First-principles data

isolated neutral Mn–Sn diatomic system, lowest electronic state found, relative to the separated-atom limit; scalar-relativistic ωB97M-V (remark: not checked against measurements); interatomic potential energy U(r) at r = 1.3 Å 46.32 eV; interatomic potential energy U(r) at r = 1.4 Å 30.72 eV; interatomic potential energy U(r) at r = 1.5 Å 20.18 eV; interatomic potential energy U(r) at r = 1.6 Å 13.16 eV; interatomic potential energy U(r) at r = 1.8 Å 5.224 eV; interatomic potential energy U(r) at r = 2 Å 1.531 eV
an isolated pair of neutral Na and I atoms, lowest electronic state found, relative to the separate atoms; scalar-relativistic CCSD(T) (remark: not checked against measurements); interatomic potential energy U(r) at r = 0.6 Å 657.8 eV; interatomic potential energy U(r) at r = 0.7 Å 410.8 eV; interatomic potential energy U(r) at r = 0.8 Å 256.3 eV; interatomic potential energy U(r) at r = 0.9 Å 159.0 eV; interatomic potential energy U(r) at r = 1 Å 100.3 eV; interatomic potential energy U(r) at r = 1.1 Å 65.13 eV
isolated neutral F–Lu diatomic system, lowest electronic state found, relative to the separated-atom limit; scalar-relativistic LDA (remark: not checked against measurements); interatomic potential energy U(r) at r = 0.2 Å 10038.0 eV; interatomic potential energy U(r) at r = 0.25 Å 6127.5 eV; interatomic potential energy U(r) at r = 0.3 Å 3965.6 eV; interatomic potential energy U(r) at r = 0.35 Å 2636.9 eV; interatomic potential energy U(r) at r = 0.4 Å 1805.6 eV; interatomic potential energy U(r) at r = 0.45 Å 1275.1 eV
isolated neutral He–Ne diatomic system, lowest electronic state found, relative to the separated-atom limit; scalar-relativistic Hartree-Fock (remark: the same calculation in r2SCAN missed its lab check on noble gases' repulsion below 80 eV); interatomic potential energy U(r) at r = 1.2 Å 4.695 eV; interatomic potential energy U(r) at r = 1.3 Å 3.070 eV; interatomic potential energy U(r) at r = 1.4 Å 2.002 eV; interatomic potential energy U(r) at r = 1.5 Å 1.301 eV; interatomic potential energy U(r) at r = 1.6 Å 0.844 eV; interatomic potential energy U(r) at r = 1.8 Å 0.352 eV
isolated neutral V–Rh diatomic system, lowest electronic state found, relative to the separated-atom limit; scalar-relativistic ωB97M-V (remark: not checked against measurements); interatomic potential energy U(r) at r = 0.6 Å 970.7 eV; interatomic potential energy U(r) at r = 0.7 Å 533.7 eV; interatomic potential energy U(r) at r = 0.8 Å 299.6 eV; interatomic potential energy U(r) at r = 0.9 Å 174.0 eV; interatomic potential energy U(r) at r = 1 Å 103.2 eV; interatomic potential energy U(r) at r = 1.1 Å 60.77 eV
an isolated pair of neutral Cr and Hg atoms, lowest electronic state found, relative to the separate atoms; scalar-relativistic r2SCAN (remark: not checked against measurements); interatomic potential energy U(r) at r = 2.2 Å 0.865 eV; interatomic potential energy U(r) at r = 2.4 Å 0.054 eV; interatomic potential energy U(r) at r = 2.6 Å -0.250 eV
isolated neutral K–Pb diatomic system, lowest electronic state found, relative to the separated-atom limit; scalar-relativistic PBE0 (remark: not checked against measurements; lacks spin-orbit coupling, which matters here); interatomic potential energy U(r) at r = 1.6 Å 21.10 eV; interatomic potential energy U(r) at r = 1.8 Å 10.56 eV; interatomic potential energy U(r) at r = 2 Å 5.293 eV; interatomic potential energy U(r) at r = 2.2 Å 2.464 eV; interatomic potential energy U(r) at r = 2.4 Å 0.665 eV; interatomic potential energy U(r) at r = 2.6 Å -0.352 eV
isolated neutral K–Pd diatomic system, lowest electronic state found, relative to the separated-atom limit; scalar-relativistic LDA (remark: not checked against measurements); interatomic potential energy U(r) at r = 0.25 Å 9148.9 eV; interatomic potential energy U(r) at r = 0.3 Å 6097.9 eV; interatomic potential energy U(r) at r = 0.35 Å 4152.8 eV; interatomic potential energy U(r) at r = 0.4 Å 2892.7 eV; interatomic potential energy U(r) at r = 0.45 Å 2083.1 eV; interatomic potential energy U(r) at r = 0.5 Å 1538.9 eV
isolated neutral Tc–W diatomic system, lowest electronic state found, relative to the separated-atom limit; scalar-relativistic Hartree-Fock (remark: not checked against measurements); interatomic potential energy U(r) at r = 0.8 Å 632.3 eV; interatomic potential energy U(r) at r = 0.9 Å 372.8 eV; interatomic potential energy U(r) at r = 1 Å 222.1 eV
isolated neutral Be–Xe diatomic system, lowest electronic state found, relative to the separated-atom limit; scalar-relativistic PBE0 (remark: not checked against measurements); interatomic potential energy U(r) at r = 2.6 Å 0.588 eV; interatomic potential energy U(r) at r = 2.8 Å 0.353 eV; interatomic potential energy U(r) at r = 3 Å 0.204 eV; interatomic potential energy U(r) at r = 3.25 Å 0.096 eV; interatomic potential energy U(r) at r = 3.5 Å 0.039 eV; interatomic potential energy U(r) at r = 3.75 Å 0.011 eV
isolated neutral O–Rb diatomic system, lowest electronic state found, relative to the separated-atom limit; scalar-relativistic Hartree-Fock (remark: not checked against measurements); interatomic potential energy U(r) at r = 0.45 Å 853.2 eV; interatomic potential energy U(r) at r = 0.5 Å 635.4 eV; interatomic potential energy U(r) at r = 0.6 Å 372.7 eV; interatomic potential energy U(r) at r = 0.7 Å 222.8 eV; interatomic potential energy U(r) at r = 0.8 Å 131.6 eV; interatomic potential energy U(r) at r = 0.9 Å 77.68 eV
an isolated pair of neutral Mg and Os atoms, lowest electronic state found, relative to the separate atoms; scalar-relativistic PBE0 (remark: not checked against measurements; lacks spin-orbit coupling, which matters here); interatomic potential energy U(r) at r = 1.5 Å 12.86 eV; interatomic potential energy U(r) at r = 1.6 Å 8.474 eV; interatomic potential energy U(r) at r = 1.8 Å 3.435 eV; interatomic potential energy U(r) at r = 2 Å 0.769 eV; interatomic potential energy U(r) at r = 2.2 Å -0.493 eV; interatomic potential energy U(r) at r = 2.4 Å -0.950 eV